According to rev-vdW-DF2, the TiF$_{3}$–F bond-breaking step TiF$_{4}$* → TiF$_{3}$* + F* on Al-terminated Al$_{3}$Ti(110) with 5.7 C$_{2}$H$_{5}$ nm⁻² preadsorbed (surface cell area 1.4 nm²) (remark: the barrier may be too high, as the path starts above the reactants' lowest state; the saddle has no imaginary mode on a rigid slab; the layer rearranges into a higher form than its reference, and a lower one may exist) has a breaking Ti-F bond distance at the TS of 2.34 Å, a net charge on the adsorbate at the saddle point (Bader partitioning) of -2.17 e and a ZPVE correction to the forward barrier height of -0.02 eV.